DFT results

formula & space group & theory & result \\
\hline
tetragonal GaIn$_{2}$As$_{3}$ & I$\bar{4}$m2, no. 119 & r²SCAN+rVV10 & mean on-site interatomic force constant (IFC) for In 140 N/m; mean on-site interatomic force constant (IFC) for Ga 129 N/m; mean on-site interatomic force constant (IFC) for As 160 N/m \\
cubic CrCu$_{3}$Se$_{4}$ & P$\bar{4}$3m, no. 215 & DFT-r2SCAN & mean on-site interatomic force constant (IFC) for Cu 85 N/m; mean on-site interatomic force constant (IFC) for Cr 232 N/m; mean on-site interatomic force constant (IFC) for Se 141 N/m \\
C14 Laves phase Au$_{2}$K & - & DFT-r2SCAN & mean on-site interatomic force constant (IFC) for K 44 N/m; mean on-site interatomic force constant (IFC) for Au 72 N/m \\
monoclinic ZnAsF$_{5}$ & C2/c, no. 15 & DFT-r2SCAN & mean on-site interatomic force constant (IFC) for Zn 179 N/m; mean on-site interatomic force constant (IFC) for As 355 N/m; mean on-site interatomic force constant (IFC) for F 120 N/m \\
tetragonal strontium cobalt vanadate & I4$_{1}$cd, no. 110 & r²SCAN+U & mean on-site interatomic force constant (IFC) for Sr 67 N/m; mean on-site interatomic force constant (IFC) for Co 172 N/m; mean on-site interatomic force constant (IFC) for V 771 N/m; mean on-site interatomic force constant (IFC) for O 231 N/m \\
monoclinic LaKSiS$_{4}$ & P2$_{1}$, no. 4 & r²SCAN+rVV10 & mean on-site interatomic force constant (IFC) for K 25 N/m; mean on-site interatomic force constant (IFC) for La 122 N/m; mean on-site interatomic force constant (IFC) for Si 323 N/m; mean on-site interatomic force constant (IFC) for S 136 N/m \\
AgC2N2H4S & P-1 & r²SCAN+rVV10 & mean on-site interatomic force constant (IFC) for Ag 80 N/m; mean on-site interatomic force constant (IFC) for C 786 N/m; mean on-site interatomic force constant (IFC) for N 687 N/m; mean on-site interatomic force constant (IFC) for H 248 N/m; mean on-site interatomic force constant (IFC) for S 215 N/m \\
cubic RuTaAs & F$\bar{4}$3m, no. 216 & DFT-r2SCAN & mean on-site interatomic force constant (IFC) for Ta 261 N/m; mean on-site interatomic force constant (IFC) for Ru 284 N/m; mean on-site interatomic force constant (IFC) for As 173 N/m \\
monoclinic ScBiCa$_{2}$O$_{6}$ & P2$_{1}$/c, no. 14 & DFT-r2SCAN & mean on-site interatomic force constant (IFC) for Ca 120 N/m; mean on-site interatomic force constant (IFC) for Bi 497 N/m; mean on-site interatomic force constant (IFC) for Sc 238 N/m; mean on-site interatomic force constant (IFC) for O 166 N/m \\
orthorhombic MnCu$_{2}$GeSe$_{4}$ & Pmn2$_{1}$, no. 31 & DFT-r2SCAN & mean on-site interatomic force constant (IFC) for Cu 64 N/m; mean on-site interatomic force constant (IFC) for Mn 93 N/m; mean on-site interatomic force constant (IFC) for Ge 188 N/m; mean on-site interatomic force constant (IFC) for Se 132 N/m \\
hexagonal InPdY & P$\bar{6}$2m, no. 189 & DFT-r2SCAN & mean on-site interatomic force constant (IFC) for Y 83 N/m; mean on-site interatomic force constant (IFC) for Pd 80 N/m; mean on-site interatomic force constant (IFC) for In 96 N/m \\
orthorhombic C$_{2}$H$_{5}$Cl$_{3}$O & Pca2$_{1}$, no. 29 & r²SCAN+rVV10 & mean on-site interatomic force constant (IFC) for C 660 N/m; mean on-site interatomic force constant (IFC) for H 232 N/m; mean on-site interatomic force constant (IFC) for O 486 N/m; mean on-site interatomic force constant (IFC) for Cl 139 N/m \\